According to LAK on r2SCAN geometries, an O atom (bonded to 1 In and 2 Ga; 1.61 Å from the defect) at interstitial H (charge -1; as a hydroxyl; nearest metals Zn at 2.4 Å, Ga at 2.5 Å, Ga at 2.6 Å, In at 2.8 Å and Ga at 2.8 Å) in amorphous indium gallium zinc oxide with an atomic ratio of In:Ga:Zn = 2:1:2 (remark: such values missed their lab check; a learned potential made the glass; the structure isn't a minimum in HSE06; it may ionize in a larger cell; metals trap two of the electrons, and in HSE06 such forms are almost never as stable as charge +1; includes a lasting rearrangement of the glass) has a ¹⁷O quadrupolar coupling constant C_Q of -3.38 MHz. According to rev-vdW-DF2, the elementary step CoI2* + * → CoI* + I* on Co(0001) (remark: this method puts whole depositions too far uphill) has a ΔE_rxn (species adsorbed separately) of 0.04 eV.